SnGe₇ [I4̄2m] / DFT-HSE06 / E_form: 0.0 eV/atom